r2SCAN-L predicts that the (100) surface of Sc2Zn intermetallic (Pnma) (12.3 Å thick film) (remark: doubtful: it includes the strain energy of another functional's geometry) has an E_surf of 1.5 J m⁻².
r2SCAN+SOC gives the (100) ordered In0.4Ga0.6P surface (I-4m2) (7.9 Å thick film) (remark: doubtful: it includes the strain energy of another functional's geometry) an E_surf of 0.8 J m⁻².
MACE-MPA-0 (machine-learned potential) gives the (001) surface of PbSeO4 (lead selenate) (P21/c) (10.5 Å thick film) an E_surf of 0.2 J m⁻².
r²SCAN gives the (010) surface of MoRuAl4 intermetallic (Cmmm) (4.2 Å thick film) (remark: doubtful: it includes the strain energy of another functional's geometry) an E_surf of 1.3 J m⁻².
r²SCAN gives the (11-20) surface of CsMnInCl6 (cesium manganese indium chloride) (P312) (13.1 Å thick film) an E_surf of 0.2 J m⁻².
vdW-DF3-opt2 gives the (110) surface of KAlTi2O6 (potassium aluminum titanium oxide) (C2/c) (13.5 Å thick film) (remark: doubtful: it includes the strain energy of another functional's geometry) an E_surf of 0.8 J m⁻².
LAK gives the (100) surface of Cs2BaI4 (C2/m) (13.4 Å film) (remark: doubtful: it includes the strain energy of another functional's geometry) an E_surf of 0.1 J m⁻².
LDA gives the (11-20) surface of Hf2PtNiSi2 (hafnium platinum nickel silicide) (R3m) (8.3 Å thick film) (remark: doubtful: it includes the strain energy of another functional's geometry) an E_surf of 2.4 J m⁻².
HSE06 predicts that the (11-20) InAl3BAs5 surface (R3m) (5.9 Å thick film) (remark: doubtful: it includes the strain energy of another functional's geometry) has an E_surf of 0.5 J m⁻².
HSE06 predicts that the (100) surface of Sr3Al2SnGe (Imm2) (8.7 Å film) (remark: doubtful: it includes the strain energy of another functional's geometry) has an E_surf of 0.9 J m⁻².
HSE06 gives the (101) surface of Ta3WMo2 (P4/mmm) (9.1 Å film) (remark: doubtful: it includes the strain energy of another functional's geometry) an E_surf of 3.4 J m⁻².
BLYP predicts that the (001) surface of WCr intermetallic (P4/nmm) (6.0 Å thick film) (remark: doubtful: it includes the strain energy of another functional's geometry) has an E_surf of 3.0 J m⁻².
PBEsol predicts that the (110) surface of La3Cu intermetallic (P4/mmm) (7.7 Å thick film) has an E_surf of 0.9 J m⁻².
r2SCAN+rVV10 gives the (110) surface of CoNiCu3Al5 (P4mm) (6.2 Å film) an E_surf of 1.7 J m⁻².
r²SCAN gives the (100) CaNiSiGe2 surface (I4mm) (6.3 Å thick film) an E_surf of 0.9 J m⁻².
LDA predicts that the (101) surface of AuGaSe2 (P42/m) (17.6 Å film) (remark: doubtful: it includes the strain energy of another functional's geometry) has an E_surf of 0.3 J m⁻².
MACE-MPA-0 (machine-learned potential) predicts that the (11-20) surface of KNaCu2Te2 (P-3m1) (8.8 Å film) has an E_surf of 0.4 J m⁻².
LDA gives the (010) surface of SrS3 (strontium trisulfide) (Aea2) (16.1 Å thick film) (remark: doubtful: it includes the strain energy of another functional's geometry) an E_surf of 0.4 J m⁻².
r2SCAN+D3(BJ)-ATM gives the (010) surface of Rh6CuAl5 (Cmmm) (12.6 Å film) an E_surf of 2.5 J m⁻².
MACE-MPA-0 (machine-learned potential) predicts that the (10-11) surface of Co2Cu2Al intermetallic (R-3m) (6.6 Å thick film) has an E_surf of 1.6 J m⁻².
r2SCAN+rVV10 predicts that the (101) surface of Hf5Fe4Pd intermetallic (P4/mmm) (6.0 Å thick film) (remark: doubtful: it includes the strain energy of another functional's geometry) has an E_surf of 3.0 J m⁻².
PBEsol predicts that the (11-20) surface of In4PAsSb2 (P3m1) (4.4 Å film) has an E_surf of 0.4 J m⁻².
PBEsol predicts that the (100) surface of YFe2GeP (I4mm) (5.8 Å film) (remark: doubtful) has an E_surf of 2.3 J m⁻².
r2SCAN+D3(BJ)-ATM predicts that the (100) surface of KHg2AlS4 (I222) (12.8 Å film) has an E_surf of 0.6 J m⁻².
PBEsol predicts that the (10-10) surface of ScPd6Sn2 intermetallic (P-62m) (6.5 Å thick film) has an E_surf of 1.3 J m⁻².
LDA predicts that the (10-10) surface of Mg2Si (magnesium silicide) (P-62m) (12.2 Å thick film) (remark: doubtful: it includes the strain energy of another functional's geometry) has an E_surf of 1.0 J m⁻².
r²SCAN gives the (001) surface of Ca3FeN3 (calcium iron nitride) (Cmcm) (12.4 Å thick film) (remark: doubtful: it includes the strain energy of another functional's geometry) an E_surf of 0.9 J m⁻².
PBEsol gives the (001) surface of NiFe2Se4 (nickel iron selenide) (C2/m) (15.6 Å thick film) an E_surf of 1.3 J m⁻².
PET-MAD-S 1.6 (machine-learned potential) predicts that the (10-10) surface of YPd2ZnGa2 intermetallic (P-3m1) (11.0 Å thick film) has an E_surf of 1.6 J m⁻².
SevenNet-0 (machine-learned potential) gives the (001) rock salt neptunium antimonide surface (12.2 Å thick film) an E_surf of 0.6 J m⁻².
EAM (force field) gives the (11-20) surface of Co3NiCu3 (R3m) (6.2 Å film) an E_surf of 2.0 J m⁻².
PBEsol gives the (110) pyrite-type ruthenium disulfide surface (Pa-3) (5.9 Å thick film) an E_surf of 2.1 J m⁻².